Simulation summary

cubic LiNaTe (F-43m, #216) by r2SCAN meta-GGA => E_f -1.13 eV/atom
orthorhombic CSi6Sn (Pmm2, #25) by r2SCAN meta-GGA => E_f 0.26 eV/atom